First-principles data

[RPBE ΔSCF on r2SCAN+rVV10 geometries] bare (110)-oriented tungsten surface, C atom (in C2H5Zn; bonded to 3 H and C) of reacted ZnEt2 (split into C2H5Zn (on W) and C2H5 (on W)), at a coverage of 0.88/nm² (remark: not checked against measurements; other products may be lower; a charge-transfer final state, so the main line may lie higher): ΔE_B(C 1s) relative to C bonded to 3 H and C in ZnEt2(g), after adding the adsorbate-free surface's work function Φ = -1.28 eV
[RPBE//r2SCAN+rVV10] LaCl3(10-10), reaction La(CO)2* + 3 Cl* → La vacancy + LaCl3(CO)2(g) at a top La atom (originally bonded to 8 Cl), 1.96 nm² cell (remark: not checked against measurements; a state may be metastable): ΔE_des of the etch product = 1.51 eV
[transition-state theory on optB88-vdW//r2SCAN+rVV10] amorphous Si₃N₄ with 4.3 NH₂ and 4.3 NH per 100 Å² of surface, reaction N-H* + SiMe2(nBu)(NMe2) → N-SiMe2(nBu)* + HNMe2 (SiMe2(nBu)(NMe2) = butyl(dimethylamino)dimethylsilane), 2.33 nm² surface unit cell, gas-phase pressure of 10 Pa (remark: r2SCAN+rVV10 missed its lab check on sticking probabilities; its edge-sharing tetrahedra may be unusually reactive; one patch of a glass that a learned potential made; the slab has a lower form): Arrhenius activation energy of the reaction from the adsorbed state at 250 °C = 1.34 eV, log k (base 10, k in s⁻¹) for the surface reaction from the adsorbed state at 250 °C = -1.6, common logarithm of the rate coefficient for the reverse process (per second) at 250 °C = -3.3, log10 of the reaction probability per surface collision at 250 °C = -11.8
[scalar-relativistic LDA] isolated Ta⁰–Os⁰ atom pair, zero of energy at infinitely separated atoms, lowest electronic state obtained (remark: not checked against measurements; lacks spin-orbit coupling, which matters here): energy relative to the separated atoms at R = 1.1 Å = 155.3 eV, energy relative to the separated atoms at R = 1.2 Å = 89.96 eV, energy relative to the separated atoms at R = 1.3 Å = 50.06 eV, energy relative to the separated atoms at R = 1.4 Å = 25.58 eV, energy relative to the separated atoms at R = 1.5 Å = 10.63 eV, energy relative to the separated atoms at R = 1.6 Å = 1.641 eV
[r²SCAN] α-quartz SiO2 (P3221), Cu on Si's site, in its lowest form at each charge (remark: the supercell may bias an open shell's anisotropy; not checked against measurements): strain derivative of the defect formation energy, dE_f/dε, for biaxial tension in the (001) plane, q = -2, E_F at the VBM = -64 meV/%, strain derivative of the defect formation energy for uniaxial stress along [100] (tensile strain positive), charge state -2, E_F at the VBM, minimum over defect orientations = -39 meV/%, formation energy change per unit tensile strain under [100] uniaxial stress, highest value over orientations, q = -2, E_F at the valence band maximum = -9 meV/%
[rev-vdW-DF2] the reaction Ti(HBr)N* → TiN* + HBr* on N/Ti-terminated TiN(100) (remark: this method missed its lab check; freeing the products takes more than this barrier; only an estimate, as no saddle converged; a reactant or product has no intact minimum): E_TS − E_IS, with the adsorbed reactant as initial state = 0.21 eV
[r2SCAN + SOC + Boltzmann transport with a constant mean free path] PtNbGe (Pnma), r2SCAN-optimized geometry with lattice parameters b < a < c (remark: the same calculation in r2SCAN missed its lab check): ordinary Hall coefficient for B ∥ a and ω_cτ ≪ 1 at 295 K (R_H < 0 for electrons) = 0.416 ×10⁻¹⁰ m³/C, ordinary Hall effect (OHE) coefficient in a weak b-axis magnetic field at 295 K (negative for electrons) = -8.09 ×10⁻¹⁰ m³/C, normal Hall coefficient at 295 K in a weak magnetic field parallel to c (negative for n-type conduction) = -1.56 ×10⁻¹⁰ m³/C, direction-averaged ordinary low-field Hall coefficient R_H at 295 K (negative for electrons) = -3.08 ×10⁻¹⁰ m³/C
[optB88-vdW//rev-vdW-DF2] surface decomposition of CH₃C(CH₂)C(CH₂)CH₂* to CH₃C(CH)C(CH₂)CH₂* + H* on the Al termination of RuAl(100) (remark: not checked against measurements): reaction energy for separately adsorbed reactants and products = 0.49 eV
[r²SCAN] amorphous InGaZnO4, In atom (bonded to 6 O; 2.78 Å from the defect) at interstitial H (charge -1; as H on metal; nearest metals Zn at 1.7 Å, Zn at 1.7 Å, Ga at 2.2 Å, In at 2.8 Å and In at 3.0 Å) (remark: not checked against measurements; a learned potential made the glass; usually not the lowest form at this charge; without the cell's charged background, about 0.2 eV higher per unit of positive charge; with the core hole its sign may differ): In 1s BE shift (initial state only) vs. mean In BE of the defect-free film = -0.26 eV, initial-state In 1s core-level shift (CLS) from the same atom's binding energy in the pristine structure = 0.02 eV
[r²SCAN] amorphous Ga-Zn oxide (Ga:Zn = 2:1), O atom (bonded to 2 Ga and 2 Zn at 1.89 to 2.20 Å), defect-free, quenched sample 2 (remark: such values missed their lab check; a learned potential made the glass): C_Q(¹⁷O) = 2.90 MHz, EFG asymmetry parameter η = 0.36
[r²SCAN] orthorhombic Hf0.5Zr0.5O2 between TiN(111) electrodes with 5.6 more O per nm², O atom (bonded to 2 Hf at 2.10 to 2.20 Å and 2 Ti at 2.23 to 2.41 Å; 2.3 Å from the defect's centre; 1.5 Å into the orthorhombic Hf0.5Zr0.5O2 from the electrode's outer plane that the polarization points towards) at a Ti vacancy (in the electrode's outer plane that the polarization points towards) in a stack (remark: one small model of the interface; the oxide has a head-to-head domain wall): Bader charge on O in the ground state = -1.39 e, electron gain on the core-hole atom in bands within about 1 eV of the Fermi level = 0.00
[r2SCAN ΔSCF on r2SCAN+rVV10 geometries] bare (0001)-oriented ruthenium surface, C atom (in C2H5S; bonded to 3 H and C) of the adsorbed product of the step EtSH → SEt* + H* (EtSH dissociates at a bond to H), at a coverage of 0.99/nm² (remark: its lab check passed, but had no case like this; the product may have lower forms): E_B(C 1s) (E_F = 0, calibrated to one experimental line) = 284.99 eV
[RPBE//rev-vdW-DF2] Cl transfer to the surface, SiCl₃OC(CH₃)(CHC(CH₃)(O))* → SiCl₂OC(CH₃)(CHC(CH₃)(O))* + Cl*, on Co/Si-terminated CoSi(100): transition-state energy relative to the gas-phase reactant = 0.69 eV
[scalar-relativistic LDA] free pair of neutral aluminum atoms, lowest electronic state found, classical scattering, repulsive part of the potential, vs. center-of-mass energy (remark: not checked against measurements): momentum-transfer cross section at 100 eV = 2.55 Å², momentum-transfer cross section at 300 eV = 1.38 Å², momentum-transfer cross section at 1000 eV = 0.603 Å², momentum-transfer cross section at 3000 eV = 0.238 Å²
[optB88-vdW//rev-vdW-DF2] RhCl(PF₃)₂* dissociation into RhCl(PF₃)* and PF₃* on Cl-precovered Rh(111) (6.4 Cl/nm²), slab cell with a surface area of 1.57 nm² (remark: the same calculation in rev-vdW-DF2 missed its lab check on clean surfaces' barriers; the saddle has no imaginary mode on a rigid slab; any barrier to entering the layer is left out; the saddle is mainly another motion than the bond's breaking): transition-state energy relative to the gas-phase reactant = -0.92 eV
[r2SCAN on r2SCAN+rVV10 geometries] AlN(10-10), with one NH2 on each top Al and one H on each top N, Cl atom (in CH3AlCl; bonded to Al; accepting 3 H bonds from N) of the adsorbed product of the step N-H* + AlMe2Cl → N-AlMeCl* + CH4, coverage 1.08 per nm² (remark: the product may have lower forms): Bader charge on Cl in the ground state = -0.82 e, net Bader charge of the core-ionized chlorine atom, core-hole charge included = -0.01 e, Bader electron gain ΔN of the adsorbate in response to core ionization (overestimates the transferred charge) = 0.17